DFT results

the reaction CH3OH* → CH3O* + H* on Ru(10-11)
functional: optB88-vdW//rev-vdW-DF2
remark: not checked against measurements
energy of reaction with all species adsorbed separately: -0.89 eV